Computed values

Formula; Symmetry; System; Method; Remark; ³³S HFC tensor principal component (smallest in magnitude) [MHz]; Intermediate-magnitude principal value of the ³³S hyperfine tensor [MHz]; ³³S A-tensor eigenvalue with the largest absolute value [MHz]
zinc-blende gallium phosphide; F-43m; S-N pair (S_P–N_P), charge 0, spin 1/2, about Cs symmetry, nucleus: S with 4 Ga at 2.40 to 2.59 Å, part of the defect, 2.59 Å from the atom with the most spin; HSE06 hybrid DFT; "this charge is never the stable one; the isotropic part lacks core polarization"; 82.6; 85.1; 91.0
monoclinic hafnium oxide; P21/c; S-S pair (S_O–S_O), charge +1, spin 1/2, on the O site with 3 Hf at a mean 2.08 Å and the O site with 3 Hf at a mean 2.08 Å, about C1 symmetry, nucleus: S with 3 Hf at 2.42 to 2.60 Å, 1 S at 2.54 Å and 4 O at 2.60 to 2.78 Å, part of the defect and with the most spin; HSE06 hybrid DFT; "this charge is never the stable one; the isotropic part lacks core polarization"; -29.1; -30.0; 132
low quartz (silica); -; S-F pair (S_O–F_O), charge 0, spin 1/2, about C1 symmetry, nucleus: S with 2 Si at 2.07 to 2.11 Å, part of the defect, 2.11 Å from the atom with the most spin; HSE06 hybrid DFT; "this charge is never the stable one; the isotropic part lacks core polarization"; -5.21; -5.68; 42.4
w-aluminum nitride; -; S-B pair (S_N–B_Al), charge 0, spin 1/2, about Cs symmetry, nucleus: S with 3 Al at 2.18 to 2.21 Å, part of the defect, 2.52 Å from the atom with the most spin; HSE06 hybrid DFT; "this charge is never the stable one; the isotropic part lacks core polarization"; 0.41; 0.61; 1.19
diamond (carbon); -; S-Mg pair (S_C–Mg_C), charge +1, spin 1/2, about C3v symmetry, nucleus: S with 3 C at 1.75 Å and 1 Mg at 2.16 Å, part of the defect, 2.52 Å from the atom with the most spin; HSE06 hybrid DFT; the isotropic part lacks core polarization; 264; 264; 314
4H-silicon carbide; -; F-S pair (F_i–S_C), 4H polytype, charge 0, spin 1/2, on the hexagonal site of C, about Cs symmetry, nucleus: S with 4 Si at 2.16 to 2.25 Å and 1 F at 2.26 Å, part of the defect, 2.16 Å from the atom with the most spin; HSE06 hybrid DFT; "probably depends on the cell's size; the isotropic part lacks core polarization"; 50.7; 51.8; 57.3